Ga2TeS (space group R3m) | PET-OMat-S (machine-learned potential) (remark: without LO-TO splitting) | ω_max(Γ): 195 1/cm
CsAg₂RhCl₆ (space group R-3) | r²SCAN (remark: without LO-TO splitting) | ω_max(Γ): 309 1/cm
FrCsAt₂ (space group P4/mmm), (001) biaxial strain, ε = -0.8% | GGA-PBEsol | strain energy per atom: 0.498 meV/atom | avg. in-plane stress (+ = tension): -0.201 GPa
CaYIr3Rh (space group R3m) | DFT-LDA (remark: doubtful: it includes the strain energy of another functional's geometry) | formation energy referenced to the F-43m phases of CaYIr₄ and CaYRh₄: -8.219 meV/atom
LiAlTe₂ (space group P-3m1) | SCAN+rVV10 | E_form: -0.70 eV/atom
Mg₂RuCd (space group Imm2) | HSE (remark: doubtful: it includes the strain energy of another functional's geometry) | E_form: -0.01 eV/atom
Sc4HfTiCo6 (space group I4/mmm) | vdW-DF2 | computed band gap: 0.00 eV
HfIn₂ (space group P4/mmm) | GGA-PBEsol | lowest optical phonon frequency at Γ (imaginary shown as negative): 62.45 1/cm | ρph(300 K) along c: 29.19 μΩ·cm | λ: 0.381 | electronic mean free path at T = 300 K: 7.015 nm
Ti₂InGa (space group P4/mmm) | HSE | E_form: -0.39 eV/atom
HgTlGaSnBr₄ (space group Cm) | HSE | lowest optical phonon frequency at Γ (imaginary shown as negative): -25.94 1/cm
SnSi₃ (space group P-4m2), under 1 GPa | PET-MAD-S 1.6 (machine-learned potential) (remark: without LO-TO splitting) | ω_max(Γ): 468 1/cm
AuGaSe₂ (space group I-42m) | TASK | harmonic mean of the directional hole effective masses: 0.548 m_0